Computed values

Q: What does r2SCAN give for Sr2(PO4)I in P2_1/c, monoclinic?
A: The elastic tensor component C44 is 32.5 GPa, the elastic tensor component C55 is 18.0 GPa, the elastic tensor component C66 is 12.1 GPa, the elastic tensor component C15 is 3.0 GPa, the elastic tensor component C25 is -5.6 GPa and the elastic tensor component C35 is -5.9 GPa.

Q: What does HSE06 give for CuC6H8O4·2H2O in P-1?
A: The theoretical direct gap E_g^dir is 4.63 eV.

Q: What does r2SCAN+U shifted to the HSE06 gap give for La4MgMo2O12 in P-1, triclinic?
A: The index of refraction at 589 nm along a principal axis tilted 28° from a is 2.26, the n(589 nm) at 46° from c is 2.32 and the n(589 nm) at 45° from c is 2.35.

Task: estimate the r2SCAN+rVV10 result for Cs2HgPtCl6 in I4/mmm, tetragonal.
Answer: VB1–VB2 splitting 0.22 eV

Task: estimate the r2SCAN shifted to the HSE06 gap + spin-orbit coupling result for LiBiBr4 in C2/m.
Answer: theoretical excess of the optical onset over the energy gap 0.17 eV, photon energy hν at the 10 per micron onset of direct absorption 2.80 eV, α at 589 nm (direct transitions only) 0.00 per μm and ideal PCE at 0.5 μm absorber thickness (direct transitions only) 11.9 %

Q: What does r2SCAN+rVV10 give for LaCuMgTe3 in P21/m?
A: The mean La Bader volume is 23.2 Å³, the mean Cu Bader volume is 14.5 Å³, the mean Mg Bader volume is 6.6 Å³ and the mean Te Bader volume is 41.1 Å³.

Task: estimate the r2SCAN+U result for Cd2MnSbO6 in C2/m, monoclinic.
Answer: average partial charge on cadmium by Bader partitioning 1.34 e, average partial charge on manganese by Bader partitioning 1.88 e, average partial charge on antimony by Bader partitioning 3.05 e and average partial charge on oxygen by Bader partitioning -1.27 e

Task: estimate the r2SCAN+rVV10 result for Ba2Ca3Sb4 in P2_1/c, monoclinic.
Answer: shortest Sb–Sb bond length 2.96 Å, shortest Ca–Sb distance 3.03 Å and shortest Ba–Sb distance 3.36 Å